Simulation summary

[r2SCAN meta-GGA] ScTi2N2 (space group Immm): energy of formation = -1.7 eV/atom
[HSE06 hybrid DFT] In3AuCa3Ge2 (space group P-62m, #189) (remark: doubtful: it includes the strain energy of another functional's geometry): energy of formation = -0.6 eV/atom